Simulation summary

[DFT (PBE)] AlGaSb2 (P3m1, no. 156): crystal density = 4.689 g/cm^3, mean NN distance = 2.692 angstrom, length of lattice vector a = 4.390 angstrom, c-axis lattice parameter = 14.44 angstrom, average Sb-site bond length (4 nearest neighbors) = 2.695 angstrom